Computed values

ZrPtGe in F-43m by DFT-PBE => lowest optical phonon at the zone centre (negative if imaginary) 170.5 cm⁻¹, mean electronic relative permittivity 17.81, long-wavelength refractive index (mean over directions) 4.220, birefringence (extraordinary less ordinary index) 0.000
IrRhNiAl3 in P3m1 by SevenNet-0 (machine-learned potential) => lowest optical phonon at the zone centre (negative if imaginary) 91.31 cm⁻¹
MgCd2HgTe4 in Amm2 by DFT-PBE => lowest optical phonon at the zone centre (negative if imaginary) 22.62 cm⁻¹
β-Bi2Pd, -2.4% uniaxial strain along [110] by DFT (LDA) => lowest optical phonon at the zone centre (negative if imaginary) 38.10 cm⁻¹
BiNbCl8 in C2/m by PBE+D3(BJ) => lowest optical phonon at the zone centre (negative if imaginary) 36.19 cm⁻¹
MnIr2NiAl4 in Cmmm by SevenNet-l3i5 (machine-learned potential) => lowest optical phonon at the zone centre (negative if imaginary) 63.53 cm⁻¹
cubic argentous oxide in Pn-3m by DFT-PBEsol => lowest optical phonon at the zone centre (negative if imaginary) 42.84 cm⁻¹
Zn2SSe in P3m1, -0.75% uniaxial strain along [11-20] by Stillinger-Weber (force field) => lowest optical phonon at the zone centre (negative if imaginary) 97.88 cm⁻¹
C11b NbSi2 in I4/mmm by PET-OMat-S (machine-learned potential) => lowest optical phonon at the zone centre (negative if imaginary) 240.1 cm⁻¹
Ge5SiN8 in R-3m by PET-MAD-S 1.6+D3(BJ) (machine-learned potential) => lowest optical phonon at the zone centre (negative if imaginary) 158.0 cm⁻¹
WZ aluminum arsenide by DFT (r2SCAN) => lowest optical phonon at the zone centre (negative if imaginary) 76.69 cm⁻¹
KLaRu2O6 in I-42m by MACE-MPA-0 (machine-learned potential) => lowest optical phonon at the zone centre (negative if imaginary) -75.79 cm⁻¹
B2NP in R3m by SevenNet-0 (machine-learned potential) => lowest optical phonon at the zone centre (negative if imaginary) 264.8 cm⁻¹
Ga2TeSe in R3m, -2.25% biaxial strain in the (0001) plane by PBEsol+D3 => lowest optical phonon at the zone centre (negative if imaginary) 49.93 cm⁻¹
HfTi3AlN3 in P-3m1 by PET-OMat-S (machine-learned potential) => lowest optical phonon at the zone centre (negative if imaginary) 56.01 cm⁻¹
divanadium nitride in P-3m1, on the lattice of Ta2N by PET-OMat-S (machine-learned potential) => lowest optical phonon at the zone centre (negative if imaginary) 171.3 cm⁻¹